formula; functional; remark; result
W/Ru(0001) (single W adatom, 0.25 ML N); transition-state theory on RPBE with PBEsol's prefactor; "not checked against measurements; the added element's arrangement is assumed"; "Γ_hop per path in the easiest direction at 25 °C 1.1 s⁻¹; Γ_hop per path in the easiest direction at 100 °C 340 s⁻¹; Γ_hop per path in the easiest direction at 250 °C 240000 s⁻¹; Γ_hop per path in the easiest direction at 400 °C 9e+06 s⁻¹"
single Zn atom adsorbed on clean TaC(100); transition-state theory on rev-vdW-DF2 with r²SCAN+rVV10's prefactor; "the same calculation in r2SCAN+rVV10 missed its lab check on barriers; only a scale, as the barrier is under 3 kT"; "Γ_hop per path in the easiest direction at 25 °C 3e+11 s⁻¹; Γ_hop per path in the easiest direction at 100 °C 3.9e+11 s⁻¹; Γ_hop per path in the easiest direction at 250 °C 5.1e+11 s⁻¹; Γ_hop per path in the easiest direction at 400 °C 6e+11 s⁻¹"
isolated W adatom on Pt(111) under 1.5% biaxial tensile strain; transition-state theory on RPBE with PBEsol's prefactor; not checked against measurements; "Γ_hop per path in the easiest direction at 25 °C 34000 s⁻¹; Γ_hop per path in the easiest direction at 100 °C 1.4e+06 s⁻¹; Γ_hop per path in the easiest direction at 250 °C 1e+08 s⁻¹; Γ_hop per path in the easiest direction at 400 °C 1.1e+09 s⁻¹"
Co adatom on monolayer WSe₂, biaxial tensile strain ε = 3%, single-adatom limit; transition-state theory on PBEsol with r²SCAN+rVV10's prefactor; "the same calculation in r2SCAN+rVV10 missed its lab check on barriers; the adatom is metastable, as it's lower once it enters or rearranges the surface"; "Γ_hop per path in the easiest direction at 25 °C 0.0022 s⁻¹; Γ_hop per path in the easiest direction at 100 °C 3.5 s⁻¹; Γ_hop per path in the easiest direction at 250 °C 16000 s⁻¹; Γ_hop per path in the easiest direction at 400 °C 1.7e+06 s⁻¹"
isolated Au adatom on single-layer hexagonal BN; transition-state theory on r²SCAN+rVV10; "this method missed its lab check on barriers; the prefactor is assumed, and may be tenfold off; only a scale, as the barrier is under 3 kT"; "Γ_hop per path in the easiest direction at 250 °C 1.2e+12 s⁻¹; Γ_hop per path in the easiest direction at 400 °C 2.5e+12 s⁻¹"
single Ga atom adsorbed on clean AlN(101̄0); transition-state theory on PBEsol with r²SCAN+rVV10's prefactor; "the same calculation in r2SCAN+rVV10 missed its lab check on barriers; only a scale, as the barrier is under 3 kT"; "Γ_hop per path in the easiest direction at 250 °C 1.8e+11 s⁻¹; Γ_hop per path in the easiest direction at 400 °C 3.2e+11 s⁻¹"
single Ge atom adsorbed on Pd(111); transition-state theory on PBEsol; the same calculation in r2SCAN+rVV10 missed its lab check on barriers; "Γ_hop per path in the easiest direction at 25 °C 6.1e+08 s⁻¹; Γ_hop per path in the easiest direction at 100 °C 3.3e+09 s⁻¹; Γ_hop per path in the easiest direction at 250 °C 2.3e+10 s⁻¹; Γ_hop per path in the easiest direction at 400 °C 6.7e+10 s⁻¹"
isolated Mo adatom on Al(111) with 25% Zr in the top layer; transition-state theory on RPBE with r²SCAN+rVV10's prefactor; "not checked against measurements; a lower route may have been missed; the adatom is metastable, as it's lower once it enters or rearranges the surface; functionals disagree on its spin; the added element's arrangement is assumed"; "Γ_hop per path in the easiest direction at 25 °C 4.9e+09 s⁻¹; Γ_hop per path in the easiest direction at 100 °C 1.7e+10 s⁻¹; Γ_hop per path in the easiest direction at 250 °C 7.4e+10 s⁻¹"